crystal & space group & system & theory & remark & result \\
\hline
orthorhombic mercury tetraborate & Pmn2₁ & Ga_Hg center, substituted fraction x = 1/4 & HISS & - & calculated maximum gap around the Fermi energy 3.596 eV; calculated HOMO-LUMO gap 2.027 eV; net spin magnetization integrated over the cell 1 Bohr magnetons; largest single-site spin moment (m_max) 0.265 Bohr magnetons \\
orthorhombic indium nickel oxide InNiO₃ & Pnma & (001) face, d_slab = 7.6 Å & PET-OMat-S (machine-learned potential) & - & specific surface energy 1.2 J m⁻² \\
monoclinic Pd-Au-Cu-Sn compound Pd₂Au₇CuSn₆ & Pm & Ag_Au center (site 6 of 7), substituted fraction x = 1/14 & r2SCAN & doubtful: the reference from which the result counts may be unsound & change in average atomic volume -1.003 % \\
monoclinic tin disulfide & C2/m & Te_S center, substituted fraction x = 1/24 & HSE06+D3(BJ) & doubtful: it includes the strain energy of another functional's geometry & energy of substitution 0.8 eV \\
tetragonal calcium iridium aluminum silicide CaIrAl₄Si₂ & P4/mmm & neutral Ir_Al center, supercell size: 32 atoms, reference: pure elements & PBEsol & - & energy of formation 0.1 eV \\
tetragonal ordered Ca₄Sb₂.₅P₀.₅ & I4̄ & neutral Sbᵢ center, supercell size: 28 atoms, reference: pure elements & r2SCAN & - & energy of formation 0.4 eV \\
rhombohedral cadmium mercury oxide Cd₂HgO₃ & R3̄m & Bi_Cd center, substituted fraction x = 1/8 & PBEsol & - & energy of substitution 0.2 eV \\
tetragonal strontium gallium nitride SrGaN & P4/nmm & (110) face, d_slab = 10.7 Å & r2SCAN & - & WF 2.9 eV \\
orthorhombic nickel orthovanadate & Cmce & Ru_V center, substituted fraction x = 1/4 & PBEsol+DMFT & - & maximum dynamically screened moment of a d shell in the paramagnetic state 1.842 Bohr magnetons; maximum equal-time d-shell moment 1.891 Bohr magnetons \\
BaHfS3 & Cmmm & Nb substituting for Hf, 1 in 6 & HSE06 & - & calculated HOMO-LUMO gap 0.752 eV; net spin magnetization integrated over the cell 1 Bohr magnetons; largest single-site spin moment (m_max) 0.651 Bohr magnetons \\
cubic Ge₇C & P4̄3m & neutral V_Ge center (next to 1 C), C-rich environment, 32 atoms per supercell & r2SCAN & - & energy of formation 2.2 eV \\
triclinic Co-Pt-Ni-Al compound Co₆PtNi₂Al₃ & P1̄ & Pd_Ni center, substituted fraction x = 1/4 & HSE06 & doubtful: it includes the strain energy of another functional's geometry & energy of substitution -0.8 eV \\
hexagonal Zr₆TeSe₅ & P6̄2m & - & PET-OMat-S (machine-learned potential) & - & K0 113 GPa \\
tetragonal Ca-Pd-Ag compound Ca₄PdAg & P4/mcc & - & PBEsol & - & K0 36 GPa \\
Mg3RhCu2In3 & P-62m & (10-10) surface, 6.6 Å film & SOGGA & doubtful: it includes the strain energy of another functional's geometry & specific surface energy 1.0 J m⁻² \\
tetragonal Cr-Pt compound CrPt₅ & P4/mmm & (110) face, d_slab = 5.7 Å & r2SCAN & - & near-Fermi-level density of states (DOS, window half-width ≈ 0.2 eV) 1.284 states/eV per atom; spin polarization near EF 28.21 %; largest single-site spin moment (m_max) 3.727 Bohr magnetons \\